Calculated properties

PBEsol+DMFT gives CaCoH₆Li (space group F4̄3m) a largest lasting moment of a d shell in the paramagnet of 0.000 μB and a largest instantaneous moment of a d shell of 1.183 μB.
PBEsol+DMFT predicts that C54 titanium disilicide (-2.4% biaxial strain in the (001) plane) has a largest lasting moment of a d shell in the paramagnet of 0.086 μB, a largest instantaneous moment of a d shell of 1.642 μB and a mass enhancement of the quasiparticles of 1.093.